{"compound": "amorphous SiO2 film surface with an areal OH density of 4.1/nm²", "system": "tetrakis(ethylmethylamido)hafnium adsorbed on a full inhibitor layer of bis(dimethylamino)dimethylsilane (bound by SiMe2(NMe2)2 + H* → SiC4H12N* + C2H7N; 2.1 per nm²), less one molecule per cell,, 1.45 nm² cell, gas at 10 Pa", "method": "transition-state theory on HSE06-D3(BJ)//r2SCAN+rVV10", "remark": "not checked against measurements; one patch of a glass that a learned potential made; the reference layer relaxed to a lower form; the slab has a lower form; with estimated vibrations", "log10 θ_eq of the intact molecule at 250 °C, neglecting reactions": -7.7}